Simulation summary

ScInAl2N4 (C2/m), (010) surface, 6.1 Å film by PBEsol -> γ_surf 2.19 J/m2
Li2TeI6, neutral lithium antisite on the tellurium site (Li_Te) in a sheet, 63 atoms/cell by PBEsol -> total spin magnetic moment of the cell 3 μB, maximum site-projected spin moment 0.283 μB
Zn3CdHg2S6 (P1) by HSE06 -> density 5.506 g/cm³, average nearest-neighbor distance 2.400 Å, a-axis length 6.542 Å, cell parameter along the b axis 6.927 Å, unit cell dimension c 6.931 Å, mean separation ⟨d⟩ between cadmium and its 4 closest neighbors 2.531 Å
MnGaB (Cmmm) by r2SCAN -> heat of formation -0.20 eV atom⁻¹
Ca2ScAgTe4 (P2/m), Cu substituting for Ca (site 2 of 2), 1 in 8 by PET-MAD-S 1.6 (machine-learned potential) -> ΔE_sub 4.12 eV
Ti5MoCu2 (I4/mmm), (100) slab, film thickness 8.9 Å by HSE06 -> theoretical band gap 0.00 eV
Sc2ZnAl3 (P63/mmc) by PBEsol -> bulk modulus 91 GPa
Ag2CdGeSeTe3 (Cm) by SevenNet-0 (machine-learned potential) -> bulk modulus 39 GPa
Zn2ZrGe2 (Cmcm), (001) surface, 5.7 Å film by r2SCAN -> workfunction 4.52 eV
tellurium dioxide (Ima2), (010) slab, film thickness 13.1 Å by MS1 -> γ_surf 0.32 J/m2
Mn2SnS4 (Cmmm), bromine on the sulfur site (Br_S) (5-fold site), 1-in-16 replacement by N12-SX -> theoretical largest energy gap near the Fermi level 0.910 eV, theoretical energy gap between occupied and unoccupied states 0.000 eV
HfPdGa (P-62c), nickel on the palladium site (Ni_Pd) (10-fold site), 1-in-12 replacement by HSE06 -> DOS near EF (about ±0.4 eV) 0.254 states/eV per atom
Hf2TiO6 (P42/mnm), (001) slab, film thickness 18.7 Å by HSE06 -> theoretical min. direct gap 4.107 eV
Al4TiGeO10 (Amm2), Se substituting for O (next to 2 Al and 1 Ti), 1 in 30 by TPSSh -> theoretical largest energy gap near the Fermi level 3.046 eV, theoretical energy gap between occupied and unoccupied states 3.046 eV
CaPt4Au8 (C2/m), silver on the gold site (Ag_Au) (next to 6 Au and 4 Pt), 1-in-16 replacement by r2SCAN+SOC -> DOS near EF (about ±0.4 eV) 0.453 states/eV per atom
HfZr3Ti4N4 (Pm), oxygen on the nitrogen site (O_N) (next to 5 Ti and 1 Zr), 1-in-8 replacement by r2SCAN+SOC -> DOS near EF (about ±0.4 eV) 0.475 states/eV per atom